DFT results

When the (012) surface of Li3Cu8 (P-1) is calculated with r2SCAN, the r²SCAN adsorption energy E_ads of molecularly adsorbed H2O is -0.67 eV. We ran r2SCAN on GaAg2Sr (211) (Pnma) and found that its vacuum work function is 3.4 eV. When MoSr3N4 (Pbca) is calculated with r2SCAN, the calculated density is 4.67 g/cm3, the decomposition energy ΔE_d (compound minus competing phases) is -65 meV per atom and the cohesive energy is 4.89 eV per atom. When the (10-10) face of TiNi (nickel titanium) (P-3) is calculated with r2SCAN, the E_ad of H using r²SCAN is -0.78 eV, the E_ad of S using r²SCAN is -3.062 eV and the E_ads(H) − E_ads(S) (r2SCAN) is 2.29 eV. We ran r2SCAN on NaCu7Sb8F48 (Fm-3m) and found that its shear modulus is 15 GPa and its Young's modulus of elasticity is 41 GPa. When CdAsP (I212121) is calculated with derived from HSE06, and from the study of doping limits (r2SCAN+rVV10, against HSE06's band edges), the energy difference between the n-type and p-type doping limits is 1.51 eV. When a neutral Pt vacancy in Ni3Pt7 (C2/m) (Pt-rich) is calculated with r2SCAN, the E_form is 1.1 eV. We ran r2SCANh on Mg8Hg4Zn3BeS16 (I-4m2) and found that its calculated band gap E_g is 2.9 eV.